Computed values

With hybrid DFT (HSE06), we obtain for Al on Si's site next to Ge on Si's site in alpha-quartz SiO2 (space group P3221) (net spin 2 μB at charge +1 and 1 μB at charge 0, in a metastable form at charge +1) (remark: the pair isn't bound at some charges; from an extrapolated curve; such barriers missed their lab check, and real ones can be far lower) a classical thermal barrier for hole capture from the 1D configuration-coordinate model, starting charge state 0 of 0.19 eV and a non-radiative hole-capture barrier by Marcus theory, starting from charge state 0 of 0.20 eV.
With r2SCAN+rVV10//rev-vdW-DF2, we obtain for the reaction Al(CH3CH(CH2)CH3)3* → Al(CH3CH(CH2)CH3)2* + CH3CH(CH2)CH3* on Al/Ni-terminated NiAl(110) precovered with 1.2 iPr-amd per nm² (1.64 nm² cell, iPr-amd: N,N'-diisopropylacetamidinate) (remark: the same calculation in rev-vdW-DF2 missed its lab check on clean surfaces' barriers; it may split as it lands; getting through the layer probably has a higher barrier) a transition-state energy relative to the adsorbed reactant of 0.25 eV.
With DD-PBE0 on r2SCAN geometries, we obtain for Co interstitial in a-LaAlO3 (charge state q = +2, electron chemical potential at midgap, average over the cells' most stable sites) (remark: not checked against measurements; a learned potential made the glass) a solution energy (atomic Co reference) of -3.77 eV.
With DFT (r2SCAN), we obtain for an In atom (bonded to 6 O at 2.01 to 2.56 Å) in a-InGaZnO (In:Ga:Zn = 10:1:1) (sample 7, generated by quenching, no defect introduced) (remark: such values missed their lab check, which had only other elements; a learned potential made the glass) a C_Q (e²qQ/h) of ¹¹⁵In of -339 MHz and an asymmetry ηQ of the quadrupole coupling tensor of 0.84.
With hybrid DFT (HSE06), we obtain for Ga_As near the Al2O3/In0.5Ga0.5As(001) heterointerface on the cation-terminated face (Al2O3 on the lower cation-terminated (001) side of In0.5Ga0.5As, interface 2, site 0.7 Å into the In0.5Ga0.5As with a coordination shell of 2 Ga and 2 In) (remark: one site in one model; one charge is only metastable; includes a wider rearrangement of the stack; the defect moves or rebonds away from this site; not converged with the cell's size; this method missed its lab check) an Et − Ev (+2/+1), In0.5Ga0.5As of 0.64 eV, a distance below the In0.5Ga0.5As CBM of the Fermi level at which charge states +2 and +1 have equal formation energy of -0.12 eV, a +2/+1 trap level above the valence band edge of amorphous Al2O3 of 2.57 eV and a (+2/+1) charge transition level below the CBM of amorphous Al2O3 of 2.87 eV.
With ωB97M-V/SMD//B3LYP-D4, we obtain for the second TS of NH3-promoted hydrolytic Si–Ge bond scission in aqueous SiH(GeH3)2-GeH3 (a molecular model of SiGe) (3 further explicit waters, etchant at 1 mol/L, direct path with no adduct; at this point: H transfer) a q_IAO(central Si) of 0.75 e and an IAO charge on the leaving Ge of -0.12 e.
Calculations on the reaction Mo((CH3)3CN)2(N(CH3)2)2* → Mo((CH3)3CN)(N(CH3)2)2* + (CH3)3CN* on Mo(110) precovered with 5.7 CH3 per nm² (1.75 nm² cell) with RPBE//rev-vdW-DF2 (remark: getting through the layer probably has a higher barrier; the reactant is unbound in this method, so this means little) yield a transition-state energy relative to the adsorbed reactant of 4.44 eV.
Calculations on an In atom (bonded to 5 O; to 4 O without the defect; 3.53 Å from the defect) at an O vacancy holding one H (charge +1; as H on metal; the missing O was bonded to 2 In and 1 Zn; nearest metals In at 2.0 Å, Zn at 2.1 Å, In at 2.1 Å, Zn at 2.9 Å and Ga at 3.6 Å) in amorphous In-Ga-Zn oxide (In:Ga:Zn = 2:1:2) with DFT (r2SCAN) (remark: not checked against measurements; a learned potential made the glass; without the cell's charged background, about 0.2 eV higher per unit of positive charge; with the core hole its sign may differ) yield an In 1s binding energy shift in the initial-state approximation, relative to the In mean in the pristine film of -0.28 eV and an initial-state ΔBE(In 1s) vs. the same atom without the defect of 0.05 eV.
Calculations on a Ga atom (with a share of the trapped electrons; neighbours O at 1.85, 1.89 and 1.95 Å; nearest metal In at 2.53 Å; 4.82 Å from the defect) at interstitial H (charge -1; as a hydroxyl; nearest metals Ga at 2.2 Å, Ga at 2.4 Å, In at 2.7 Å, In at 3.0 Å and Ga at 3.2 Å) in amorphous In-Ga oxide (In:Ga = 1:5) with r2SCAN ΔSCF (remark: not checked against measurements; a learned potential made the glass; metals trap two of the electrons, and in HSE06 such forms are almost never as stable as charge +1; includes a lasting rearrangement of the glass; without the cell's charged background, about 0.2 eV higher per unit of positive charge) yield a ΔBE(Ga 2p) relative to the Ga mean in the defect-free film of -0.34 eV.
With DFT (r2SCAN), we obtain for a C dangling bond on a hollow-site C adatom back-bonded to three Si, near the interface of SiO2 with the polar (0001) and (000-1) faces of 4H-SiC (model 3) (0.5 Å into the amorphous SiO2 from interface 1, the Si face, (0001), of 4H-SiC against SiO2, total charge 0, reaction: C• + H2 → C-H + H) (remark: one path at one site in one model; the reactants have a lower arrangement; the products have a lower arrangement; only H's modes are counted; the same calculation in HSE06 missed its lab check) a ΔZPE of the forward barrier for H of -0.121 eV, a zero-point energy contribution to the forward reaction barrier for deuterium of -0.086 eV, a zero-point energy correction to the reverse barrier for hydrogen of -0.070 eV, a zero-point vibrational energy correction to the reverse activation barrier, deuterium isotope of -0.050 eV, a ZPE correction to ΔE_rxn with ordinary hydrogen (protium) of -0.051 eV and a zero-point energy contribution to ΔE of reaction, with deuterium of -0.036 eV.
With PBEsol ΔSCF on r2SCAN+rVV10 geometries, we obtain for an S atom (in SH; bonded to H, and to 2 Zn of the surface) of reacted H2S (split into SH (on Zn) and H (on O)) on clean wz-ZnO(10-10) surface (adsorbate coverage of 0.75 per nm²) (remark: not checked against measurements; other products may be lower) a ΔEB(S 2p3/2) relative to S bound to 2 H in H2S(g) of -2.49 eV.
With harmonic transition-state theory on r2SCAN+rVV10//rev-vdW-DF2, we obtain for the reaction CCHCH2CHCCHCO* → CCHCH2CHCCHC* + O* on Pt(111) (remark: the same calculation in rev-vdW-DF2 missed its lab check on barriers) a 200 °C forward rate constant, log10(k/s⁻¹) of -15.9, a 300 °C forward rate constant, log10(k/s⁻¹) of -10.9, a 400 °C forward rate constant, log10(k/s⁻¹) of -7.4 and a common logarithm of the rate constant of the back reaction in s⁻¹ per site, at 300 °C and unit coverages of -2.6.
Calculations on a W interstitial (W_i) in zinc-blende gallium(III) arsenide (space group No. 216) (charge +3, spin 3/2, about Td symmetry, nucleus: Ga with 4 As at 2.44 to 2.47 Å, 6.23 Å from the atom with the most spin, mean of 12 alike) with DD-PBE0 on HSE06 geometries yield a spin density integrated over the atom's Voronoi cell of 0.002 electrons.
Calculations on the reaction N2O* → N2* + O* on Ru(0001) precovered with 5.9 Cl per nm² (1.02 nm² cell) with RPBE//rev-vdW-DF2 (remark: not checked against measurements) yield a ΔE of reaction with adsorbates at infinite separation of -2.57 eV.
Calculations on interstitial Br in Co (space group Fm-3m) (ferromagnetic, most stable site, Br next to 6 Co, host Co displaced off the lattice sites) with RPBE yield a Br Bader charge of -0.50 e, a QTAIM atomic basin volume of Br of 14.8 Å³, a magnetic moment on the Br atom of 0.05 μ_B and a change in total magnetic moment relative to the perfect crystal of -2.6 μ_B.
Calculations on an O atom (bonded to 4 In; 3.04 Å from the defect) at an O vacancy holding two H (charge 0; as two H on metals; the missing O was bonded to 2 In and 1 Zn; nearest metals Zn at 1.9 Å, In at 2.2 Å, In at 2.4 Å, Zn at 3.2 Å and In at 3.4 Å) in amorphous In-Zn-O with In:Zn = 5:1 with DFT (r2SCAN) (remark: not checked against measurements; a learned potential made the glass; the structure isn't a minimum in HSE06; with the core hole its sign may differ) yield an O 1s binding energy shift in the initial-state approximation, relative to the O mean in the pristine film of 0.69 eV and an initial-state ΔBE(O 1s) vs. the same atom without the defect of 0.13 eV.
Calculations on a Fe interstitial (Fe_i) in α-aluminum oxide (spin magnetic moments of 0 and 1 μB in charge states +2 and +1, respectively, metastable in charge state +1) with DFT (r2SCAN) (remark: the spin is unsure; a lower electronic state was found; such values missed their lab check) yield a PL band width W(0 K) for electron capture by the +2 state of 0.84 eV and an emission FWHM at 0 K for hole capture in charge state +1 of 0.82 eV.
With optB86b-vdW on r2SCAN geometries, we obtain for vanadium diffusing by the vacancy mechanism in ScAl (space group No. 221) (substitutional on the Sc site, paired with V_Sc) (remark: not checked against measurements) an Eb(solute–vacancy), with Eb > 0 for attraction of 0.18 eV.
Calculations on Ir interstitial in a-Zr2Al2O7 (mean over the most stable site of each cell) with DD-PBE0 on r2SCAN geometries (remark: not checked against measurements; a learned potential made the glass) yield a (+/3+) CTL above the VBM of 2.72 eV and a (-/+) CTL above the VBM of 4.21 eV.
Calculations on the reaction O-H* + Cu(acac)2 → O-Cu(acac)* + Hacac (first ligand exchange) on hydroxylated monoclinic HfO2(-111), with 2.3 terminal OH and 2.3 bridging OH per nm² (1.31 nm² cell) with r2SCAN+rVV10 (remark: crowded by its periodic images) yield a R(H-O) in the transition-state geometry, new bond of 0.99 Å, a R(Cu-O) in the transition-state geometry, new bond of 1.89 Å, a d(O–H) at the TS (bond cleaved) of 2.04 Å, a TS bond length of the shorter of the two Cu–O bonds that are cleaved of 1.98 Å, a TS bond length of the longer of the two Cu–O bonds that are cleaved of 3.76 Å and a lower bound on the imaginary frequency of the transition state of 55 cm-1.
With PBEsol on r2SCAN geometries, we obtain for Ge interstitial in a-Zr2Al2O7 (mean over the most stable site of each cell) (remark: not checked against measurements; a learned potential made the glass) a (2+/4+) CTL above the VBM of 1.57 eV and a (0/2+) CTL above the VBM of 2.77 eV.
Calculations on an Al2=O• dangling bond near the a-Al2O3/1L MoS2 interface (1.6 Å into the amorphous Al2O3 from interface 1, total charge 0, reaction: O-H + H′2 → O-H′ + HH′) with HISS (remark: one path at one site in one model; an end point may not be fully relaxed; not checked against measurements) yield a backward barrier of 1.67 eV.
With HSE06-D3(BJ)//r2SCAN+rVV10, we obtain for the ligand transfer Cl* + Al(CH3)3 → CH3* + AlCl(CH3)2, which hands CH3 to a top Cu atom (originally bonded to 3 Cl) on CuCl (110) (surface unit cell of 1.60 nm²) (remark: not checked against measurements; the whole slab distorted, so it may not be the real surface) a binding energy of the reactant on the surface before reaction (negative if bound) of -0.86 eV and a ΔE_rxn (separated reactants → separated products, lowest-energy surface configuration found) of -0.03 eV.
With harmonic transition-state theory on rev-vdW-DF2, we obtain for the reaction AlH3(N(CH3)3)* → AlH3* + N(CH3)3* on Al/Sc-terminated Al3Sc(111) precovered with 3.0 (Cp) per nm² (2.03 nm² surface supercell) (remark: this method missed its lab check on clean surfaces' barriers; may include a further rebuilding of the surface; no saddle was found on the path; may be too fast, as any rise to the separated fragments isn't counted) a log10(sr) at 300 °C, with sr the reactive sticking coefficient without blocking by the layer of 0.0.